Calculated properties

Formula	Symmetry	Case	Theory	Remark	Result
MgScPd₆	P4/mmm	neutral Mg_Pd (next to 8 Pd and 4 Sc), relative to the pure elements, supercell of 32 atoms	vdW-DF-cx	doubtful: it includes the strain energy of another functional's geometry	formation energy -0.45 eV
Ta₂Ti₅WMo₄	I4/mmm	-	DFT (PBEsol)	-	transverse speed of sound in a polycrystal 2.154 km/s; elastic Debye temperature 288.2 K
Cr₃Ni₃C₂N₂	Cm	-	DFT (PBEsol)	-	volume 8.5 Å³ per atom
Cu₄ZnAl	C2/m	(010) surface, t_film = 3.5 Å	DFT (PBEsol)	-	surface energy 1.72 J/m²
Pt₄AuCu	P4/mmm	(101) surface, t_film = 10.7 Å	DFT (PBEsol)	-	density of states within about 0.2 eV of the Fermi level 1.198 states/eV per atom
H4Al2Si2O9	P1	sheet, 1 layer	HSEsol	-	calculated band gap 5.76 eV
HfVBr6	P-31m	-	r²SCAN+D3(BJ)	-	calculated widest gap near the Fermi level 1.058 eV; calculated gap between filled and empty levels 1.058 eV
Cs₃SO₄F	P-43m	neutral Hᵢ, relative to the pure elements, supercell of 36 atoms	r2SCAN meta-GGA	-	formation energy 2.50 eV
Co₃Ga	-	(100)-cut slab, thickness ~7 Å, In replacing the outermost Ga atoms	HSE06 hybrid DFT	doubtful: the cells may be in different spin or electronic states, so their differences needn't come from the stated change	magnetic moment 1.25 μB per atom
ZrFe₄SiGe	Cmmm	-	HISS	-	density of states within about 0.4 eV of the Fermi level 0.313 states/eV per atom; spin polarisation near the Fermi level -34.35 %; largest spin moment on one atom 3.152 μB
TiRu₄Al₃	I4/mmm	neutral v_Ti, relative to the pure elements, supercell of 32 atoms	r²SCAN+rVV10	doubtful: it includes the strain energy of another functional's geometry	formation energy 5.53 eV
FeTi₂O₅	P-1	-	CAM-B3LYP	-	calculated gap between filled and empty levels 4.865 eV; largest spin moment on one atom 3.572 μB